Simulation summary

formula; symmetry; method; result
Ca2ClMnO3; P4/nmm; r2SCAN; enthalpy of formation -2.74 eV atom⁻¹
IrKS6Sn2; C2/m; GLLB-SC; calculated minimum direct gap minus fundamental gap from GLLB-SC 0.05 eV